First-principles data

BaZnOS (space group Cmcm) by DFT-r2SCAN -> elastic constant (C44) 30.3 GPa, elastic constant (C55) 31.5 GPa, elastic constant (C66) 52.9 GPa
CdZnO2 (space group R3m) by DFT-r2SCAN -> shear modulus 23.8 GPa, Young's modulus 67.0 GPa, Poisson ratio 0.41, density 6.27 g/cm³, hydrostatic bulk modulus 119 GPa, universal anisotropy index 3.0
Ba2YWO6 (space group P42/m) by r2SCAN+U -> bulk modulus 144 GPa
W2Ru3Os3 (space group Pm) by DFT-r2SCAN -> absorption of a small sphere in water (400 to 700 nm) 7.3 μm²/μm³, absorption of a small sphere in water (700 to 1350 nm) 3.9 μm²/μm³